Computed values

## rhombohedral Be2 Mg2 Se3 Te1 (No. 160)
MACE-MPA-0 (machine-learned potential) results
volume: 23 Å³ per atom

## orthorhombic In1 N1 Zr3 (No. 47)
DFT (r2SCAN) results
volume: 19 Å³ per atom